First-principles data

* BiAlGa (No. 11): DFT-r2SCAN mean Bader basin volume (Ga) 22.5 Å³, mean Bader basin volume (Al) 14.7 Å³, mean Bader basin volume (Bi) 32.9 Å³
* In2Ni8P (No. 123): DFT-r2SCAN elastic constant (C11) 252 GPa, elastic constant (C12) 159 GPa, elastic constant (C13) 140 GPa, elastic constant (C33) 259 GPa, elastic constant (C44) 87.2 GPa, elastic constant (C66) 112 GPa
* PrZn5 (P6/mmm): DFT-r2SCAN (remark: metallic, and in good metals electrons carry most of the heat) electronic thermal conductivity by Wiedemann Franz at 300 K 25 W/(m K), bulk over shear modulus 2.01, longitudinal sound speed 4.38 km/s, transverse sound speed 2.39 km/s, mean sound speed 2.67 km/s, Debye temperature 307 K, minimum lattice thermal conductivity 0.76 W/(m K)
* Al2NiY6 (No. 189): DFT-r2SCAN bulk modulus 57 GPa
* BiHf4SbAs2 (No. 187): DFT-r2SCAN states at the Fermi level 0.24 per eV per atom
* InPtAg2 (No. 123): DFT-r2SCAN unscreened plasma energy of free electrons 7.21 eV, least unscreened plasma energy over polarisations 6.38 eV, plasmonic quality −ε1/ε2 at 633 nm 0.71, sunlight absorbed by an opaque piece 28 %, daylight through a 10 nm film 37 %, width of hyperbolic range 0.00 eV
* Zn3Ag2La (No. 63): DFT-r2SCAN plasma frequency 4.12 eV, rms Fermi velocity 4.87 ×10⁵ m/s, resistivity times mean free path 15.3 ×10⁻¹⁶ Ω m², lowest plasma frequency 3.98 eV, highest plasma frequency 4.27 eV, resistivity times mean free path along best axis 13.9 ×10⁻¹⁶ Ω m²
* C14H14O7Zn (No. 4): r2SCAN+rVV10 shifted to the HSE06 gap refractive index at long wavelengths 1.79, electronic permittivity 3.19, refractive index at 589 nm 1.85, birefringence at long wavelengths 0.386, birefringence at 589 nm 0.471, Abbe number 15
* EuGdSe2 (R-3m): r2SCAN+rVV10 reflectance (450 nm) 10 %, reflectance (550 nm) 17 %, reflectance (633 nm) 36 %, reflectance (650 nm) 37 %
* CoMn5Ta6 (No. 71): DFT-r2SCAN (remark: metallic, and in good metals electrons carry most of the heat) bulk over shear modulus 2.06, longitudinal sound speed 5.42 km/s, transverse sound speed 2.94 km/s, mean sound speed 3.28 km/s, Debye temperature 404 K, minimum lattice thermal conductivity 1.1 W/(m K)
* CsAg2(SeO3)2 (P-1): DFT-HSE06 sizes of the largest moments within atomic spheres (Ag) 0.22 μB, sizes of the largest moments within atomic spheres (O) 0.16 μB
* Y3Zn9In2 (Immm): DFT-r2SCAN energy of formation -0.39 eV/atom
* SnInICl2 (No. 1): r2SCAN+rVV10 electron mass (at 16° from the normal to the ab plane) 0.24 m_e, electron mass (at 9° from [1−10]) 1.6 m_e, electron mass (at 16° from [110]) 2.6 m_e
* CuNiFeF6 (P42nm): r2SCAN+U gap slope with pressure 7.2 meV/GPa, calculated gap slope with log volume -0.87 eV, calculated least direct gap slope with log volume -0.90 eV, log moment slope with log volume 0.05, hydrostatic bulk modulus 120 GPa
* MnLuTlSe3 (No. 63): r2SCAN+rVV10 net moment 0.00 μB/atom
* ordered Hf0.5Zr0.5Fe (No. 225): DFT-r2SCAN nearest neighbours (Hf–Fe) 2.74 Å, nearest neighbours (Zr–Fe) 2.74 Å